Calculated properties

* HfSi5Ge5C in Cm: PBEsol ⟨dNN⟩ (Hf site, 2-fold coordination) 2.194 angstrom